Calculated properties

r2SCAN-L gives tetragonal Ta4Ir5P5 [I-4, no. 82] (at 4 gigapascals) a calculated band gap of 1.1 eV.
HISS gives TaRhCu2Ni2 [Imm2] a calculated band gap of 0.0 eV.
DFT (r2SCAN) gives tetragonal TiNi4Cd3 [I4/mmm, no. 139] a calculated band gap of 0.0 eV.
TASK gives triclinic C11H12FAtN4O3 [P1, no. 1] a calculated band gap of 3.6 eV.
hybrid DFT (HSE06) predicts that hexagonal InPbSb [P6_3mc, no. 186] (+3% isotropic strain within the (0001) plane) has a calculated band gap of 0.0 eV.
DFT (PBEsol) gives alpha-magnesium sesquicarbide a calculated band gap of 1.6 eV.
DFT (PBEsol) gives orthorhombic sodium iron trifluoride (NaFeF3) [Cmcm, no. 63] (ε = +2% along [010], all other strain components zero) a calculated band gap of 0.0 eV.
DFT (r2SCAN) gives hexagonal HoFe3Au2 [P6/mmm, no. 191] (constrained to the HoFe3Cu2 lattice) a calculated band gap of 0.0 eV.
HSE12s predicts that cubic LiNbPtZn [F-43m, no. 216] has a calculated band gap of 0.9 eV.
HISS gives Ta6W5Mo [Immm] a calculated band gap of 0.0 eV.
hybrid DFT (HSE06) predicts that orthorhombic Hg6ZnCd5Se4Te8 [Fmm2, no. 42] has a calculated band gap of 0.5 eV.
DFT (LDA) gives cubic Zn2Gd [Fd-3m, no. 227] (+2% [110] uniaxial strain) a calculated band gap of 0.0 eV.
DFT (LDA) gives 2H-germanium carbide ((0001) biaxial strain, ε_∥ = -2.25%, ε_⊥ = 0) a calculated band gap of 2.1 eV.
HSEsol gives monoclinic ordered Zn0.6Cd0.2Hg0.2Se0.2Te0.8 [Pm, no. 6] (-3% [010] uniaxial strain) a calculated band gap of 0.6 eV.
SG4 gives C52H46O4 [P-1] (at 2 GPa) a calculated band gap of 1.7 eV.
DFT (r2SCAN) predicts that hexagonal manganese diboride (MnB2) [P6/mmm, no. 191] (+2.4% [0001] uniaxial strain) has a calculated band gap of 0.0 eV. In experiments on unstrained MnB2 (P6/mmm), the band gap is 0 eV (a metal, no gap).